Sc2N (space group R-3m) by rVV10 => elastic tensor component C33 198.5 GPa, elastic tensor component C44 22.92 GPa, Poisson's ratio (Hill) 0.296, longitudinal sound velocity vl (polycrystalline) 6.833 km/s, vt (polycrystal) 3.681 km/s, Debye temperature from elastic constants 483.6 K
CdN6 (space group C2, monoclinic), -2.4% strain applied along the [100] axis by hybrid DFT (HSE06) => calculated bandgap energy 3.5 eV